Simulation summary

crystal & space group & method & result \\
\hline
tetragonal LaOs2Si2 & I4/mmm, No. 139 & r2SCAN & product of resistivity and electron mean free path along the c direction 10.13 10⁻¹⁶ Ω m² \\
monoclinic AlBiO3 & C2/m, No. 12 & DD-r²SCANH & calculated lowest direct band-gap energy E_dir 5.008 eV \\
tetragonal CuZn2GaTe4 & I-42m, No. 121 & LDA & E_form -0.33 eV per atom \\
tetragonal CsCuC2 & P42/mmc, No. 131 & HSE06 & volume 28.8 Å^3/atom \\